DFT results

rev-vdW-DF2 run on reaction RuCp2* → Ru(cyclo[CCHCHCHCH])(Cp)* + H* on Ru(10-11) (remark: this method missed its lab check) finished: forward activation barrier from the adsorbed reactant = 0.38 eV, transition-state energy relative to the gas-phase reactant = -0.96 eV
RPBE//rev-vdW-DF2 run on the reaction MoO2Br2* → MoO2Br* + Br* on Si-terminated tetragonal MoSi2(112) precovered with 12.1 O per nm², 1.24 nm² cell (remark: the surface itself rearranges; the layer rearranges into a higher form than its reference, and a lower one may exist; it may split as it lands; the layer has a lower arrangement that the search missed; may include a further rebuilding of the surface) finished: forward activation barrier from the adsorbed reactant = 3.12 eV
optB88-vdW//rev-vdW-DF2 run on reaction Al(CH3)* → Al* + CH3* on Al/Sc-terminated Al3Sc(111) precovered with 9.5 C per nm², 1.16 nm² cell (remark: the same calculation in rev-vdW-DF2 missed its lab check on clean surfaces' barriers; the surface itself rearranges; the layer rearranges into a higher form than its reference, and a lower one may exist; the layer has a lower arrangement that the search missed; the barrier may be far too high, as the path may not begin at the reactant's lowest pose; may include a further rebuilding of the surface; the top lies below the separated reactants or products) finished: forward activation barrier from the adsorbed reactant = 0.88 eV
r²SCAN+rVV10//rev-vdW-DF2 run on surface reaction AlH2Cl_ads → AlH2_ads + Cl_ads on IrAl(110), Al/Ir termination (remark: the same calculation in rev-vdW-DF2 missed its lab check; a bond is so stretched that an adsorbate may be little more than its pieces) finished: forward activation barrier from the adsorbed reactant = 1.00 eV
r²SCAN+rVV10//rev-vdW-DF2 run on splitting of surface-bound N2H4 into 2 surface-bound NH2 fragments on molybdenum(110) with a pre-existing fluorine coverage of 10.7 atoms per nm², 1.12 nm² cell (remark: the same calculation in rev-vdW-DF2 missed its lab check on clean surfaces' barriers; the layer has a lower arrangement that the search missed) finished: forward activation barrier from the adsorbed reactant = 0.71 eV, reverse activation energy relative to the separately adsorbed products = 3.12 eV, difference in gas-referenced transition-state energy between the covered and clean surfaces (covered − clean) = 0.03 eV
optB88-vdW//rev-vdW-DF2 run on HF_ads → F_ads + H_ads on the (0001) surface of cobalt (remark: the same calculation in rev-vdW-DF2 missed its lab check) finished: forward activation barrier from the adsorbed reactant = 0.49 eV, transition-state energy relative to the gas-phase reactant = 0.29 eV
r²SCAN+rVV10//rev-vdW-DF2 run on CHC* dissociation to C2* + H* on Ni-terminated δ-Ni2Si(100) (cell axes ordered b < a < c) (remark: the same calculation in rev-vdW-DF2 missed its lab check) finished: forward activation barrier from the adsorbed reactant = 0.81 eV
r²SCAN+rVV10//rev-vdW-DF2 run on the reaction CH3CH2C* → CH3CHC* + H* on Pt(111) (remark: the same calculation in rev-vdW-DF2 missed its lab check) finished: forward activation barrier from the adsorbed reactant = 0.87 eV